{"compound": "HZO", "space_group": "Pc, no. 7", "system": "V_Zr-V_O, on the O site with 2 Hf + 1 Zr neighbours at a mean 2.11 Å, net spin 0 μB at charge +2 and 1 μB at charge +1, in a metastable form at charge +2", "method": "r2SCAN", "remark": "a lower electronic state was found; one charge would lose its carrier to a band; one vibration describes it poorly; from an extrapolated curve; such barriers missed their lab check, and real ones can be far lower", "classical activation energy for electron capture at charge +2, from the CC diagram [eV]": 1.04}
{"compound": "wurtzite aluminum nitride", "system": "P_Al, net spin 0 μB at charge +2 and 1 μB at charge +1", "method": "DD-r2SCAN", "remark": "one charge is never the lowest (negative U); such barriers missed their lab check, and real ones can be far lower", "classical activation energy for hole capture at charge +1, from the CC diagram [eV]": 1.67}
{"compound": "4H-SiC", "space_group": "P63mc", "system": "N on C's site next to O on C's site, on the hexagonal site of C and the quasi-cubic site of C, net spin 1 μB at charge 0 and 0 μB at charge -1, in a metastable form at charge 0", "method": "DD-r2SCAN", "remark": "one charge is never the lowest (negative U); it has rearranged away from the named sites; one vibration describes it poorly; from an extrapolated curve; such barriers missed their lab check, and real ones can be far lower", "classical activation energy for electron capture at charge 0, from the CC diagram [eV]": 0.17, "non-radiative electron-capture barrier by Marcus theory, starting from charge state 0 [eV]": 0.01, "ΔE_b for h⁺ capture (Marcus), initial charge state -1 [eV]": 1.22}
{"compound": "MgO", "space_group": "Fm-3m", "system": "vacancy of Mg, net spin 2 μB at charge 0 and 1 μB at charge -1", "method": "DD-r2SCAN", "remark": "from an extrapolated curve; such barriers missed their lab check, and real ones can be far lower", "classical activation energy for hole capture at charge -1, from the CC diagram [eV]": 0.05}
{"compound": "monoclinic hafnia", "space_group": "P2_1/c, no. 14", "system": "Lu_Hf-In_Hf, net spin 0 μB at charge 0 and 1 μB at charge -1", "method": "HISS", "remark": "one charge is never the lowest (negative U); the carrier changes its orbital on the way; one vibration describes it poorly; from an extrapolated curve; such barriers missed their lab check, and real ones can be far lower", "classical activation energy for electron capture at charge 0, from the CC diagram [eV]": 0.01, "non-radiative electron-capture barrier by Marcus theory, starting from charge state 0 [eV]": 0.01}
{"compound": "anatase titanium dioxide", "system": "Zn_Ti, net spin 2 μB at charge +2 and 1 μB at charge +1", "method": "HISS", "remark": "the same atoms are lower as another defect; the host also self-traps holes; from an extrapolated curve; such barriers missed their lab check, and real ones can be far lower", "classical activation energy for hole capture at charge +1, from the CC diagram [eV]": 0.03, "ΔE_b for h⁺ capture (Marcus), initial charge state +1 [eV]": 0.03}
{"compound": "monoclinic gallium(III) oxide", "system": "As_Ga, on the Ga site with 6 O neighbours at a mean 2.00 Å, net spin 1 μB at charge +1 and 0 μB at charge 0, in a metastable form at charge +1", "method": "HISS", "remark": "one charge is never the lowest (negative U); the host also self-traps holes; such barriers missed their lab check, and real ones can be far lower", "classical activation energy for hole capture at charge 0, from the CC diagram [eV]": 0.77, "ΔE_b for h⁺ capture (Marcus), initial charge state 0 [eV]": 0.48}
{"compound": "alpha-Al2O3", "space_group": "R-3c", "system": "C on O's site, net spin 2 μB at charge 0 and 1 μB at charge -1", "method": "HSE06", "remark": "such barriers missed their lab check, and real ones can be far lower", "classical activation energy for electron capture at charge 0, from the CC diagram [eV]": 1.50, "non-radiative electron-capture barrier by Marcus theory, starting from charge state 0 [eV]": 1.51, "ΔE_b for h⁺ capture (Marcus), initial charge state -1 [eV]": 0.93}